* AgCuHgGeS4 (I-4, No. 82): r2SCAN with spin–orbit coupling electronic band gap at the r2SCAN+SOC level 0.25 eV